DFT results

Task: estimate the r2SCAN+rVV10 result for the reaction [C6H6N]* + MoO2Cl2 → Cl* + [C6H6N]MoO2Cl at a full inhibitor layer of aniline (bound by aniline → C6H6N* + H*; 1.7 per nm²) on pristine amorphous HfO2 (A = 1.19 nm² per cell) (remark: not checked against measurements; one patch of a glass that a learned potential made).
Answer: reaction energy from the separated reactants to the adsorbed products -1.08 eV and reaction energy including product desorption, relative to the separated reactants -0.24 eV